Calculated properties

PF3 adsorbed on Si-terminated IrSi(011) (axes b < a < c) precovered with 16.5 Si per nm², A = 1.57 nm²; rev-vdW-DF2 (remark: this method missed its lab check on clean surfaces; it binds differently on the clean surface); ΔΔE_ads vs. clean surface (positive = weaker binding) 0.99 eV
B1 MgO, B-on-Mg substitution next to a N-on-O substitution, charge -1, spin 1/2, about Cs symmetry, nucleus: O with 6 Mg at 2.02 to 2.12 Å, 4.02 Å from the atom with the most spin; HSE06 (remark: this charge is never the stable one); isotropic hyperfine parameter a for ¹⁷O -7.44 MHz; electron–nuclear dipolar coupling constant T for ¹⁷O (A∥ = A_iso + 2T) -0.55 MHz; ¹⁷O quadrupolar coupling constant CQ 0.37 MHz; asymmetry parameter η 0.27; spin density integrated over the atom's Voronoi cell 0.004 electrons; s-orbital spin population in the atom's PAW sphere 0.001 electrons
near-interface H interstitial in SiO2/Si(111), distance to interface 1 = 5.2 Å, in a-SiO2, CN(H) = 1 at q = +1, CN(H) = 1 at q = -1; HSE06 (remark: one site in one model; its rebonding leaves an atom further out short of a bond; the defect moves or rebonds away from this site; this method missed its lab check); thermodynamic transition level ε(+1/0) relative to the Si valence band maximum 0.26 eV; depth of the (+1/0) transition level below the Si conduction band edge 0.87 eV; +1/0 CTL referenced to the VBM of amorphous SiO2 3.82 eV; depth of the (+1/0) defect level below the conduction band edge of amorphous SiO2 3.66 eV; thermodynamic transition level ε(0/-1) relative to the Si valence band maximum 0.96 eV; depth of the (0/-1) transition level below the Si conduction band edge 0.17 eV
CoSi2 [Fm-3m, no. 225], La-on-Si substitution, chemical-potential range limited by precipitation of the pure elements or by vacancies forming spontaneously, without other compounds as competing phases; PBEsol on r2SCAN geometries (remark: not checked against measurements); dissolution energy of La from bulk La (Co-rich) 2.36 eV; dissolution energy of La from bulk La (Si-rich) 3.23 eV
Cl elimination from adsorbed Si2Cl6 to adsorbed SiCl2SiCl3 on Si-terminated PtSi(011) (lattice axes b < a < c) carrying 5.1 F/nm², A = 1.58 nm²; r2SCAN+rVV10//rev-vdW-DF2 (remark: the same calculation in rev-vdW-DF2 missed its lab check on clean surfaces' barriers; the layer rearranges into a higher form than its reference, and a lower one may exist); activation barrier relative to the adsorbed reactant 3.03 eV; TS energy vs. gas-phase reactant 2.51 eV; TS energy shift, covered minus clean surface, gas-referenced 2.69 eV
α-cristobalite SiO2(101) with 4.9 single silanols per nm², gain peak (mostly the symmetric C-H stretch of CH3 bonded to C) in the infrared difference spectrum (after less before, reacting groups only, field normal to the surface, 20 cm-1 line width) of the step O-H* + Ru(EtCp)(dmpd) → O-Ru(dmpd)* + EtCpH (dmpd = 2,4-dimethylpentadienyl), 1.6 nm² cell; r2SCAN+rVV10 (remark: such values missed their lab check in r2SCAN+rVV10; the product may have lower forms); harmonic frequency 3008 1/cm
pristine TiN(100), band of the umbrella of CH3 bonded to Si (3 modes per cell) at the reacting site after the step SiMe3Cl → SiMe3* + Cl*, simulation cell of 1.2 nm²; rev-vdW-DF2 (remark: not checked against measurements; the product may have lower forms); infrared intensity per cell for polarization perpendicular to the surface 11 km/mol
SiGe (F-43m) with a substitutional vanadium concentration of 1.5×10²¹ cm⁻³ (6.25% of the silicon sublattice), ordered alloy, periodically repeated neutral dopants, lattice constants fixed at the undoped r2SCAN values, no SOC; LAK on r2SCAN geometries (remark: the same calculation in HSE06 missed its lab check); theoretical host band gap change from the same number of free holes alone (jellium countercharge, no dopant atoms) 0.030 eV; hole effective mass from the plasma frequency (undoped host in jellium, same p) 0.365 m_e; unscreened plasma energy of the undoped host at the same hole concentration with a jellium background 2.35 eV
Cl diffusion toward the bulk at the Mo/Si-terminated (110) face of MoSi2 in its tetragonal form, Cl coverage 1.9 nm⁻², inward, lowest-energy surface site → lowest-energy site at 2.15–4.3 Å depth; r2SCAN+rVV10 + harmonic transition-state theory on rescaled rev-vdW-DF2 geometries and vibrations (remark: not checked against measurements; a lower route may have been missed; the saddle leads to a state with a displaced host atom); base-10 logarithm of the rate constant in s⁻¹ at 200 °C -98.5; base-10 logarithm of the rate constant in s⁻¹ at 300 °C -79.3; base-10 logarithm of the rate constant in s⁻¹ at 400 °C -65.8
AlMe2(OiPr) adsorbed on bare monoclinic HfO2(001), coverage 0.95 per nm², reacted: split into AlC4H10O (on Hf and O) and CH3 (on Hf), 1 Al-C bond opened; r2SCAN+rVV10 (remark: not checked against measurements; counts from the monomer, though the vapour can be largely dimers; the surface is metastable, as it has a lower form; other products may be lower); energy change on reactive adsorption of the gas-phase molecule (negative if exothermic) -4.70 eV
F diffusion along the Σ5 (210)[001] symmetric tilt grain boundary in fcc Ir; PBEsol (remark: the same calculation in r2SCAN missed its lab check); substitutional fluorine energy relative to the most stable fluorine state there 0.00 eV; energy difference between the substitutional F–vacancy pair on Ir sites and the most stable state of F there 0.70 eV; excess energy of F on an interstitial site over the most favorable F configuration there 0.26 eV
reaction Ti(CH3)Cl3(g) + 7/2 SiH3CH3(g) → TiSi2(s) + 3/2 SiCl2(g) + 3 H2(g) + 9/2 CH4(g); CCSD(T) with measured sublimation enthalpies and rev-vdW-DF2's formation energy of the solid; enthalpy change of the reaction at 298 K -0.38 eV